| compound | case | theory | remark | result |
|---|---|---|---|---|
| C11b WSi2(110) / 4 atomic planes of rock-salt TiN(001) / C11b WSi2(110) junction | stack listed bottom to top, 6:12:6 surface unit cells, maximum strain 2.3%, twist between close-packed rows of successive crystals 3° then 3° | PBEsol + Landauer transport | the same calculation in r2SCAN missed its lab check on sharp joins of pure metals; an idealized interface; sensitive to the cell, as the crystal has few channels | specific resistance 9.77 fΩ m²; average electron reflection coefficient 56.9 %; Landauer conductance per unit area 0.05829 ×10¹⁵ S/m² |
| SiI2N(CH3)2* dissociation into N(CH3)2* + SiI2* on the silicon-terminated (210) surface of TiSi (b < c < a setting) | - | harmonic transition-state theory on RPBE//rev-vdW-DF2 | a bond is so stretched that an adsorbate may be little more than its pieces; the barrier may be too low, as DFT didn't follow the whole path | 300 °C reverse rate constant per site at unit coverages, log10(k/s⁻¹) 3.6 |